N-decorated O vacancy near the interface of amorphous Al2O3 on amorphous InGa3Zn2O8, 5.2 Å from interface 1 on the amorphous Al2O3 side by TASK (remark: one site in one model; includes a wider rearrangement of the stack; the same calculation in HSE06 missed its lab check) → Fermi level above the amorphous InGa3Zn2O8 VBM at which charge states +3 and +1 have equal formation energy 0.83 eV, Fermi level above the amorphous InGa3Zn2O8 VBM at which charge states +2 and 0 have equal formation energy 0.59 eV
near-interface Ga_Hf in an a-HfO2/a-InGa3Zn2O8 stack, at a depth of 0.5 Å in amorphous HfO2 from interface 1, 6-fold coordinated by O by HSE06 (remark: one site in one model; not converged with the cell's size; this method missed its lab check) → Fermi level above the amorphous InGa3Zn2O8 VBM at which charge states 0 and -1 have equal formation energy 1.22 eV, depth of the (0/-1) defect level below the conduction band edge of amorphous InGa3Zn2O8 1.64 eV, Fermi level above the amorphous HfO2 VBM at which charge states 0 and -1 have equal formation energy 0.66 eV, depth of the (0/-1) defect level below the conduction band edge of amorphous HfO2 4.89 eV